HSE06@PBE gives the (001) surface of ZrS2 (zirconium(IV) sulfide) (No. 14) (slab thickness = 12.4 Å) an E_vac − E_CBM of 3.91 eV.

DFT-LDA gives the (11-20) surface of scandium zinc indium oxide (ScZnInO4) (No. 160) (slab thickness = 6.9 Å) an E_vac − E_CBM of 4.23 eV.